Crystal & Case & Theory & Shortest Cu-Ru contact [angstrom] & Bader-analysis charge state of the copper solute (negative = electrons gained) [e] & Segregation-induced normal expansion of the grain boundary, relative to the undecorated boundary [angstrom] \\
\hline
Cu at the (11-22)[1-100] symmetric tilt grain boundary in hcp Ru & substituting for Ru, 4.23 solute atoms per nm² & DFT-r2SCAN & 2.51 & 0.07 & -0.04 \\